Calculated properties

| formula | space group | system | functional | remark | result |
|---|---|---|---|---|---|
| La7Bi2SbN2 | I4/mmm | neutral La vacancy (site 3 of 3), 24-atom cell | r2SCAN | - | mean radial shift ⟨Δr⟩ of the defect's first neighbours (negative if inward) 0.104 Å; largest displacement of a host atom 0.268 Å |
| Al3As2P | Cmc2_1, orthorhombic | (010)-oriented surface, 10.3 Å film | PBEsol | - | surface energy 0.77 J m⁻² |
| Pb2TiRuO6 (lead titanium ruthenium oxide) | Pm, monoclinic | - | SCAN+rVV10 | doubtful: the cell and its end members may not have kept one structure | E_mix (ref. PbRuO3 and PbTiO3, both P21/m) 27.99 meV/atom |
| Ga5As2Sb3 | Cm | neutral As vacancy (site 1 of 2), 30-atom cell, from the pure elements | r2SCAN | doubtful: a label or description may not fit the structure that was computed | energy of formation 3.37 eV |
| K2PbZrSe4 (potassium lead zirconium selenide) | P2/m, monoclinic | neutral point defect V(Pb), 32-atom cell | CAM-B3LYP | doubtful | calculated width of the largest electronic gap close to E_F 3.021 eV; calculated occupied-unoccupied gap 3.021 eV |
| Ni6In2C (nickel indium carbide) | Fm-3m, cubic | - | LDA | - | N(E) within ~0.2 eV of E_F 0.656 states/eV per atom |
| intermetallic ScIrGa | Pnma, orthorhombic | - | r2SCAN | - | lattice parameter a 6.361 Å; unit-cell parameter b 4.268 Å; c-axis lattice parameter 7.490 Å; mass density 10.03 g/cm3; mean NN distance 2.568 Å; shortest nearest-neighbor distance 2.507 Å |
| Sn3Sb2Se6 | P-31m | - | HSE06 | doubtful | N(E) within ~0.4 eV of E_F 0.103 states/eV per atom |
| BiNbO4 (bismuth niobium oxide) | C2/c, monoclinic | (010)-oriented surface, 5.6 Å film | r²SCAN+D3(BJ)-ATM | - | EA 4.58 eV |
| CrFeSb4 (chromium iron antimonide) | P2/m, monoclinic | (110)-oriented surface, 11.1 Å film | HSE12s | - | calculated band gap 0.00 eV |
| intermetallic Ru4Rh3Co5 | P3m1, trigonal | point defect Pd(Ru) (site 1 of 4), 25% Pd | r2SCAN | - | lattice parameter a 2.650 Å; c-axis lattice parameter 25.17 Å; doped-site bond distance d_avg, averaged over the 12 nearest neighbours 2.678 Å; volumetric strain based on volume per atom 1.002 % |
| Ti4GaC2 | Cmcm | neutral Ga-on-Ti antisite (14-fold site), 42-atom cell, from the pure elements | r²SCAN+SOC | - | energy of formation 1.89 eV |